formula; space group; system; method; remark; calculated width of the largest electronic gap close to EF [eV]; calculated energy of the lowest unoccupied state relative to the highest occupied state [eV]
ilmenite-type ZnSiO3; R-3; Ir substituting for Si, 1 in 8; r2SCAN0; doubtful: the run may have ended in a false, metastable or unconverged electronic or spin state; 3.727; 0.000
CoPSe; Pca21; As substituting for P, 1 in 8; MS0; -; 1.352; 1.352